monoclinic K2YAsO4 [P2/m] by DFT (r2SCAN) -> avg. NN distance at the K site (6 neighbors) 2.734 angstrom